Within LDA, the (0001) surface of NiCu2Sn4 in R-3m (8.8 Å film) (remark: doubtful: it includes the strain energy of another functional's geometry) is found to have an E_surf of 1.06 J/m2.

Within mBEEF, Tl2HgSnTe4 (100) in I-42m (16.8 Å thick film) (remark: doubtful: it includes the strain energy of another functional's geometry) is found to have an E_surf of 0.10 J/m2.

Within HSE06, the (001) surface of Hf5N4 in I4/m (9.1 Å film) (remark: doubtful: it includes the strain energy of another functional's geometry) is found to have an E_surf of 1.60 J/m2.

Ca2MgPd2 (100) in Immm (4.3 Å thick film) was studied in mBEEF (remark: doubtful: it includes the strain energy of another functional's geometry), where its E_surf equals 0.84 J/m2.